Computed values

DFT (PBEsol) predicts that Sr3BPO3 (No. 194) (with the lattice vectors of Ba3BPO3) has an elastic constant C33 of 49.56 GPa, an elastic constant C44 of 22.76 GPa, a Poisson's ratio (Hill average) of 0.189, a longitudinal speed of sound in a polycrystal of 4.342 km/s, a transverse speed of sound in a polycrystal of 2.688 km/s and an elastic Debye temperature of 316.8 K.

DFT-LDA predicts that Ca2ZrTiO4S2 (No. 107) has an elastic constant C33 of 120.4 GPa and an elastic constant C44 of 29.24 GPa.

DFT-LDA gives HfSSe (P3m1) an elastic constant C33 of 45.44 GPa and an elastic constant C44 of 13.26 GPa.

DFT (PBE) predicts that RbNaTa2O6 (No. 123) (with the lattice vectors of KNaTa2O6) has an elastic constant C33 of 440.2 GPa, an elastic constant C44 of 80.18 GPa, a Poisson's ratio (Hill average) of 0.260, a longitudinal speed of sound in a polycrystal of 6.961 km/s, a transverse speed of sound in a polycrystal of 3.963 km/s and an elastic Debye temperature of 560.1 K.

PBE+D3 predicts that GaAlPSb (No. 156) has an elastic constant C33 of 139.9 GPa, an elastic constant C44 of 28.33 GPa, a Poisson's ratio (Hill average) of 0.258, a Vickers hardness (empirical estimate) of 5.483 GPa, a longitudinal speed of sound in a polycrystal of 5.186 km/s and a transverse speed of sound in a polycrystal of 2.963 km/s.

rVV10 predicts that NbWSe4 (No. 187) has an elastic constant C33 of 58.45 GPa and an elastic constant C44 of 10.47 GPa.

DFT (r2SCAN) predicts that In2GaP3 (No. 156) has an elastic constant C33 of 149.6 GPa, an elastic constant C44 of 35.02 GPa, a Poisson's ratio (Hill average) of 0.275, a Vickers hardness (empirical estimate) of 5.966 GPa, a longitudinal speed of sound in a polycrystal of 5.288 km/s and a transverse speed of sound in a polycrystal of 2.948 km/s.

DFT-LDA predicts that WSSe (No. 164) has an elastic constant C33 of 76.78 GPa, an elastic constant C44 of 27.84 GPa and a Poisson's ratio (Hill average) of 0.196.

PBE+D3 predicts that wurtzite AlN (No. 186) has an elastic constant C33 of 361.6 GPa and an elastic constant C44 of 113.3 GPa. In the lab, it shows a C33 of 395 GPa (wurtzite) and a C44 of 124.6 GPa (single crystal, ultrasonic pulse-echo).

DFT (PBEsol) predicts that Ba2SnZrO6 (P4/mmm) has an elastic constant C33 of 305.0 GPa and an elastic constant C44 of 91.02 GPa.

DFT (r2SCAN) gives WSe3 (No. 191) an elastic constant C33 of 159.3 GPa, an elastic constant C44 of 15.89 GPa, a Poisson's ratio (Hill average) of 0.279, a longitudinal speed of sound in a polycrystal of 4.446 km/s, a transverse speed of sound in a polycrystal of 2.462 km/s and an elastic Debye temperature of 256.7 K.

DFT (PBEsol) gives Nb2CSb MAX phase (No. 194) an elastic constant C33 of 284.2 GPa, an elastic constant C44 of 116.5 GPa, a Poisson's ratio (Hill average) of 0.313, a longitudinal speed of sound in a polycrystal of 5.903 km/s, a transverse speed of sound in a polycrystal of 3.082 km/s and an elastic Debye temperature of 411.6 K.

DFT (r2SCAN) gives InGa3N4 (P3m1) an elastic constant C33 of 364.9 GPa, an elastic constant C44 of 74.67 GPa, a Poisson's ratio (Hill average) of 0.280, a Vickers hardness (empirical estimate) of 13.74 GPa, a longitudinal speed of sound in a polycrystal of 6.837 km/s and a transverse speed of sound in a polycrystal of 3.779 km/s.

DFT (PBEsol) predicts that PbCdSe2 (R-3m) has an elastic constant C33 of 86.57 GPa, an elastic constant C44 of 30.23 GPa, a Poisson's ratio (Hill average) of 0.325, a longitudinal speed of sound in a polycrystal of 3.486 km/s, a transverse speed of sound in a polycrystal of 1.773 km/s and an elastic Debye temperature of 201.7 K.

DFT-LDA gives Na6SbBi (P-6m2) an elastic constant C33 of 52.60 GPa and an elastic constant C44 of 8.75 GPa.

DFT-LDA gives dhcp La (relaxed from P63/mmc) an elastic constant C33 of 62.16 GPa, an elastic constant C44 of 13.68 GPa, an energy relative to the hcp structure of -34.31 meV/atom, a Poisson's ratio (Hill average) of 0.271, a longitudinal speed of sound in a polycrystal of 2.815 km/s and a transverse speed of sound in a polycrystal of 1.578 km/s. In experiments on it, the Poisson's ratio is 0.28 (dhcp, 300 K), the longitudinal speed of sound is 2770 m/s (hexagonal, 293 K) and the transverse speed of sound is 1.51 km/s.

DFT (r2SCAN) predicts that HgZn3Te4 (P3m1) has an elastic constant C33 of 96.08 GPa, an elastic constant C44 of 17.70 GPa, a Poisson's ratio (Hill average) of 0.300, a longitudinal speed of sound in a polycrystal of 3.447 km/s, a transverse speed of sound in a polycrystal of 1.841 km/s and an elastic Debye temperature of 196.9 K.

r²SCAN+D3(BJ) predicts that Ca2H2ClBr (P4mm) has an elastic constant C33 of 35.37 GPa and an elastic constant C44 of 32.81 GPa.

DFT (PBE) predicts that GaYN2 (No. 156) has an elastic constant C33 of 173.6 GPa, an elastic constant C44 of 31.20 GPa, a Poisson's ratio (Hill average) of 0.357, a longitudinal speed of sound in a polycrystal of 5.740 km/s, a transverse speed of sound in a polycrystal of 2.709 km/s and an elastic Debye temperature of 366.9 K.

DFT (r2SCAN) gives In3GaN4 (No. 156) an elastic constant C33 of 274.0 GPa, an elastic constant C44 of 54.22 GPa, a Poisson's ratio (Hill average) of 0.315, a Vickers hardness (empirical estimate) of 9.498 GPa, a longitudinal speed of sound in a polycrystal of 5.889 km/s and a transverse speed of sound in a polycrystal of 3.061 km/s.

DFT (PBEsol) predicts that MgCdHgTe3 (No. 156) has an elastic constant C33 of 62.42 GPa, an elastic constant C44 of 11.09 GPa, a Poisson's ratio (Hill average) of 0.352, a longitudinal speed of sound in a polycrystal of 3.132 km/s, a transverse speed of sound in a polycrystal of 1.496 km/s and an elastic Debye temperature of 154.4 K.

DFT-LDA gives Sn2GeSi (No. 115) an elastic constant C33 of 101.1 GPa, an elastic constant C44 of 50.74 GPa, a Poisson's ratio (Hill average) of 0.226, a Vickers hardness (empirical estimate) of 6.211 GPa, a longitudinal speed of sound in a polycrystal of 4.684 km/s and a transverse speed of sound in a polycrystal of 2.788 km/s.

DFT (PBEsol) gives AgHF2 (R-3m) an elastic constant C33 of 71.82 GPa and an elastic constant C44 of 3.49 GPa.

DFT (r2SCAN) gives YSc2InN4 (No. 166) an elastic constant C33 of 382.3 GPa, an elastic constant C44 of 108.5 GPa, a Poisson's ratio (Hill average) of 0.236, a longitudinal speed of sound in a polycrystal of 7.859 km/s, a transverse speed of sound in a polycrystal of 4.621 km/s and an elastic Debye temperature of 656.1 K.